At the BLYP level, C$_{2}$Hf$_{3}$N$_{2}$Zr in No. 12 shows a density of states within about 0.4 eV of the Fermi level of 0.235 states/eV per atom.
At the PBEsol+D3(BJ) level, the (100) surface of SrCa2Zn2 in Cmmm (8.8 Å film) (remark: doubtful) shows a density of states within about 0.2 eV of the Fermi level of 0.938 states/eV per atom.
According to r2SCAN+rVV10, the (11-20) surface of La6Co2Pd in P-31m (7.0 Å film) has a surface energy of 0.94 J/m2.
According to r2SCAN+SOC, the Cu$_{2}$Sc$_{2}$Sn (110) surface in No. 65 (11.8 Å film) has a surface energy of 1.56 J/m2.
At the DFT-r2SCAN level, SrMg2Zn9 in C2/m shows a lattice constant a of 9.193 Å, a lattice constant b of 5.307 Å and a lattice constant c of 8.919 Å.
According to DFT-HSE06, a neutral Sb vacancy (site 1 of 3) in AgCa$_{2}$Pd$_{3}$Sb$_{4}$ in No. 115 (30-atom cell, from the pure elements) (remark: doubtful: it includes the strain energy of another functional's geometry) has a defect formation energy of 0.98 eV.
According to r2SCAN+D3(BJ), a two-dimensional crystal of ClOV in No. 59 (2 layers) has a cleavage energy of 0.26 J/m2.
At the DFT-r2SCAN level, an Au substitutional on Ag in Ag$_{3}$Se$_{3}$Sr in No. 148 (1 in 12) shows a substitution energy of 0.42 eV.
According to DFT-PBEsol, CsTl2NbTeSe3 in Cm has a hole mass (harmonic mean over directions) of 0.408 m_e and an energy of mixing from CsTl2NbTe4 and CsTl2NbSe4 in the I-42m structure of -6.127 meV/atom.
According to DFT-PBEsol, the (10-10) surface of MgLaZn in P-62m (19.1 Å film) has a work function of 2.85 eV.
At the rMS-RPBEl level, a neutral La vacancy (next to 3 P and 3 S) in La$_{3}$P$_{2}$S in No. 164 (54-atom cell) (remark: doubtful) shows a density of states within about 0.4 eV of the Fermi level of 0.233 states/eV per atom.
At the DFT-HSE06 level, FrHPo in No. 38 shows an energy of formation of -0.55 eV/atom.
At the MVS level, a Bi substitutional on Mg in ilmenite MgO$_{3}$Ti (1 in 8) shows a net spin moment of the cell of 0.995 μB and a largest spin moment on one atom of 0.450 μB.
At the DFT-HSE06 level, a (100) film of KGeF3 (about 14 Å thick (on the ordered crystal's own axes)) shows an ionization energy of 5.83 eV.
At the optPBE-vdW level, a neutral Ag vacancy in AgGeO$_{5}$Ta in No. 15 (32-atom cell) shows a computed widest gap near the Fermi level of 2.484 eV and a computed gap between filled and empty levels of 0.000 eV.
According to DFT-PBEsol, Mg2Cd2Se3Te in R3m has a volume of 28.6 Å³/atom.
According to AM05, YZrZn in Cmcm has a density of states within about 0.4 eV of the Fermi level of 0.867 states/eV per atom.
According to rev-vdW-DF2, a neutral Ag vacancy in AgInSn$_{2}$Te$_{4}$ in No. 10 (32-atom cell) has a density of states within about 0.4 eV of the Fermi level of 0.400 states/eV per atom.
At the DFT-HSE06 level, the As$_{2}$Hf$_{4}$PSb (11-20) surface in No. 187 (5.6 Å film) shows a density of states within about 0.2 eV of the Fermi level of 0.272 states/eV per atom.
According to vdW-DF-cx, the HfO$_{4}$V (100) surface in No. 12 (6.0 Å film) has an ionization energy of 4.68 eV.
At the DFT-PBEsol level, Au$_{4}$CoCuSn$_{8}$ in No. 2 shows a volume of 21.6 Å³/atom.
According to DFT-PBEsol, the BiCa$_{2}$O$_{6}$Sc (010) surface in No. 14 (11.5 Å film) has an electron affinity of 4.82 eV.
According to HISS, the (100) surface of BaI4 in P-1 (23.0 Å film) has a computed smallest direct gap of 2.491 eV.
At the SOGGA11 level, O substituting for N (site 2 of 4) in Ta2WMo3N4 in P4mm (1 in 16) (remark: doubtful: it includes the strain energy of another functional's geometry) shows a substitution energy of -0.03 eV.
At the DFT (LDA) level, an oxygen-for-carbon substitution in Y3SnC in R-3m, no. 166 (1-in-7 replacement) shows a density of states within about 0.4 eV of the Fermi level of 0.494 states/eV per atom.
According to r2SCAN+SOC, a neutral Bi self-interstitial in Bi$_{2}$Ge$_{3}$S$_{6}$ in No. 160 (33-atom cell, from the pure elements) (remark: doubtful: it includes the strain energy of another functional's geometry) has a defect formation energy of 0.80 eV.
According to DFT (LDA), InIr$_{2}$Zr in No. 139 has a density of states within about 0.2 eV of the Fermi level of 0.254 states/eV per atom and a mean Fermi velocity of 8.017 10⁵ m/s.
According to DFT (LDA), LaNi2Ga in R-3m has a density of states within about 0.4 eV of the Fermi level of 0.740 states/eV per atom.
At the DFT-HSE06 level, the F$_{6}$TiY (001) surface in No. 225 (12.4 Å film) (remark: doubtful) shows an electron affinity of 3.87 eV.
According to HSEsol, the AlN$_{4}$ScY$_{2}$ (010) surface in No. 12 (6.5 Å film) (remark: doubtful: the cells may differ in a second way, such as a distortion that only some of them made, so their differences needn't come from the stated change) has an ionization energy of 3.55 eV.
According to DFT-r2SCAN, the cubic Ca$_{2}$Sn (311) surface (11.3 Å film) has a work function of 3.14 eV.
At the DFT-r2SCAN level, Ge$_{2}$NiRuTi$_{2}$ in No. 31 shows a lattice constant a of 3.820 Å, a lattice constant b of 6.288 Å and a lattice constant c of 7.251 Å.